[r2SCAN meta-GGA] orthorhombic Ba2In (Pnma, orthorhombic) (remark: the magnetic order is undecided): maximum on-site magnetic moment = 0.14 Bohr magnetons, μ_0M_s = 0.04 T, magnitude of the spin polarisation of the Fermi-level density of states = 17 %
[r2SCAN meta-GGA] Ag2CdGeS4 (Pmn21): clamped-ion dielectric permittivity ε(∞) = 6.33
[r²SCAN+rVV10] Be5Te3Se2 (I-4m2): average volume per atom = 20.2 Å^3/atom
[r2SCAN meta-GGA] AgBeAlO3 (R3m): formation enthalpy = -2.43 eV per atom